Simulation summary

| Formula | Case | Functional | Remark | Result |
|---|---|---|---|---|
| dehydrated amorphous SiO2 with strained, exposed Si sites and 1.4 free OH/nm² | C atom (bonded to 3 C) of intact adsorbed benzaldehyde, adsorption density 0.69 nm⁻² | r2SCAN on r2SCAN+rVV10 geometries | one small patch, and a learned potential made the glass; the surface is metastable, as it has a lower form; at best metastable, as a reacted form is lower | net Bader charge of the carbon atom in the ground state 0.00 e; q_Bader(C) with the core hole (hole charge included) -1.27 e; increase in the adsorbate's Bader electron population with the core hole (an overestimate of the charge transfer) 0.13 |
| OH-terminated bixbyite In2O3(111) with a bridging OH density of 3.4 nm⁻² | C atom (in C9H24HfN3; bonded to 3 H and N; C-N 1.46 Å; one of 2 alike) of the adsorbed product of the step O-H* + Hf(NEtMe)4 → O-Hf(NEtMe)3* + HNEtMe, adsorption density 0.56 nm⁻² | r2SCAN on r2SCAN+rVV10 geometries | the product may have lower forms | net Bader charge of the carbon atom in the ground state 0.34 e; q_Bader(C) with the core hole (hole charge included) -0.78 e; increase in the adsorbate's Bader electron population with the core hole (an overestimate of the charge transfer) 0.14; spread of initial-state C 1s binding-energy shifts over like sites (maximum minus minimum) 0.20 eV |
| bare Mo(110) surface | C atom (bonded to 2 H, C and Ru, and to Mo of the surface) of intact adsorbed RuCpEt(CO)2, adsorption density 0.89 nm⁻² | r2SCAN on r2SCAN+rVV10 geometries | - | net Bader charge of the carbon atom in the ground state -0.23 e; q_Bader(C) with the core hole (hole charge included) -1.07 e; increase in the adsorbate's Bader electron population with the core hole (an overestimate of the charge transfer) 0.75 |
| (111) face of silicon whose topmost atoms each carry a single hydrogen atom | C atom (in C5H3F6O2; bonded to H and 2 C) of reacted hexafluoroacetylacetone (enol) (turned into C5H3F6O2 (with H from the slab, on Si)), adsorption density 0.87 nm⁻² | r2SCAN on r2SCAN+rVV10 geometries | other products may be lower | net Bader charge of the carbon atom in the ground state 0.19 e; q_Bader(C) with the core hole (hole charge included) -1.20 e; increase in the adsorbate's Bader electron population with the core hole (an overestimate of the charge transfer) 0.11 |